BaGa2Te2Se2 (Cccm) was studied in r2SCAN and r2SCAN+rVV10, where its highest polar LO phonon frequency equals 259 1/cm.
BaSi2B2O8 (Pnma) was studied in r2SCAN meta-GGA, where its rms vibrational amplitude of B in the a direction at 298 K equals 0.071 angstrom, its r.m.s. amplitude of vibration of boron parallel to the b axis at 298 K equals 0.068 angstrom, its u_rms of B along c at 298 K equals 0.068 angstrom, its rms vibrational amplitude of O in the a direction at 298 K equals 0.084 angstrom, its r.m.s. amplitude of vibration of oxygen parallel to the b axis at 298 K equals 0.081 angstrom and its u_rms of O along c at 298 K equals 0.084 angstrom.
Within r2SCAN+rVV10, 4H-SnS2 (at 600 K) is found to have a phonon thermal conductivity in the a direction inside one 100 nm grain of 5.4 W m⁻¹ K⁻¹, a b-axis κ_ph within one 100 nm crystallite of 5.4 W m⁻¹ K⁻¹ and a c-axis κ_ph within one 100 nm crystallite of 0.59 W m⁻¹ K⁻¹.
P-type conduction in BaAg2TiF8 (P2/m) was studied in r2SCAN + SOC (remark: The holes are so heavy that they may hop rather than move in bands, which the calculation assumes), where its Seebeck coefficient α for a doping density of 1e+18/cm³ at 300 K equals 773 μV K⁻¹, its Seebeck coefficient α for a doping density of 1e+19/cm³ at 300 K equals 574 μV K⁻¹, its Seebeck coefficient α for a doping density of 1e+20/cm³ at 300 K equals 376 μV K⁻¹ and its Seebeck coefficient α for a doping density of 1e+21/cm³ at 300 K equals 173 μV K⁻¹.
Within HSE06 + SOC, electron transport in ordered Mg0.25Hg0.75Se (I-42m) is found to have a Seebeck coefficient α for a doping density of 1e+18/cm³ at 900 K of -306 μV K⁻¹ and a Seebeck coefficient α for a doping density of 1e+19/cm³ at 900 K of -150 μV K⁻¹.
Within r2SCAN meta-GGA, YCuZnP2 (P3m1) (remark: without LO-TO splitting) is found to have a highest Γ-point phonon frequency of 340 1/cm.
Ag2MnSnSe4 (Pmn21) (at 300 K) was studied in r2SCAN+rVV10, where its cubic-to-harmonic force ratio in percent at classical thermal displacements equals 24, its four-phonon scattering as a percentage of all scattering of heat-carrying phonons equals 33 and its 100 × κ_C/(κ_P + κ_C) equals 27.
VO2 (Pbca) (at 300 K) was studied in r2SCAN+U (remark: These force constants put the top of the spectrum at 813 cm⁻¹, where frozen waves give 856, so the fit is doubtful), where its phonon thermal conductivity in the a direction inside one 100 nm grain equals 8.7 W m⁻¹ K⁻¹, its b-axis κ_ph within one 100 nm crystallite equals 7.5 W m⁻¹ K⁻¹ and its c-axis κ_ph within one 100 nm crystallite equals 9.3 W m⁻¹ K⁻¹.